DFT results

We ran DFT (r2SCAN) on K$_3$O$_4$Pt [#58] and found that its weight fraction released as O$_2$ in the first step is 2.1 %.